Relaxed structures from a DFT study of a free-standing (0001) film of 6 cation layers cut from wurtzite (P63mc) GaN; 2×2 cell, with 3 × (F⁻ added on the positive face and H⁺ added on the negative face) per 35 Å² cell

They can include metastable forms, forms that only their symmetry keeps from distorting, and reference structures, such as a clean host or a free molecule. Many lattices were held, and may come from another functional. Learned potentials proposed many of the starting structures, and made any amorphous part.

A film (3 F, 24 Ga, 3 H and 24 N atoms), relaxed in r2SCAN+rVV10:
54
Lattice="6.3693 0 0 3.1847 5.516 0 0 0 29.9" pbc="T T F"
H 3.164 1.855 6.985
H 4.74 4.586 6.985
H 7.957 4.585 6.985
N 6.35 1.836 7.942
N 3.165 1.834 8.005
N 4.759 4.596 8.005
N 7.939 4.596 8.005
Ga 1.506 0.956 8.588
Ga 4.823 0.956 8.587
Ga 6.349 3.598 8.587
Ga 3.165 3.675 8.633
N 1.579 0.913 10.546
N 4.751 0.914 10.545
N 6.348 3.682 10.545
N 3.165 3.675 10.552
Ga 3.165 1.826 11.203
Ga 6.35 1.837 11.184
Ga 4.765 4.599 11.203
Ga 7.932 4.599 11.199
N 3.165 1.836 13.147
N 6.35 1.839 13.138
N 4.753 4.595 13.147
N 7.941 4.595 13.141
Ga 1.569 0.919 13.793
Ga 4.761 0.917 13.788
Ga 3.16 3.674 13.791
Ga 6.349 3.677 13.788
N 1.571 0.919 15.741
N 4.765 0.914 15.734
N 3.155 3.671 15.736
N 6.347 3.686 15.734
Ga 3.175 1.831 16.379
Ga 6.347 1.851 16.379
Ga 4.744 4.589 16.379
Ga 7.94 4.596 16.399
N 3.191 1.814 18.322
N 6.353 1.876 18.322
N 4.719 4.584 18.322
N 7.939 4.597 18.354
Ga 1.57 0.92 18.911
Ga 4.8 0.921 19.003
Ga 3.141 3.637 19.002
Ga 6.323 3.716 19.003
N 1.569 0.919 20.828
N 4.883 0.932 20.962
N 3.109 3.557 20.961
N 6.269 3.782 20.962
Ga 3.181 1.682 21.518
Ga 6.47 1.933 21.518
Ga 4.608 4.656 21.517
Ga 7.938 4.594 21.732
F 3.329 0.305 22.915
F 7.589 2.753 22.915
F 3.338 5.214 22.915
